Computed values

PET-MAD-S 1.6 (machine-learned potential) run on WScN3 [Pm, monoclinic] (remark: without LO-TO splitting) finished: highest Γ-point phonon frequency = 904 1/cm
r²SCAN run on AlAg2Ca2 [Immm, orthorhombic] finished: density of states within about 0.2 eV of the Fermi energy = 0.414 states/eV per atom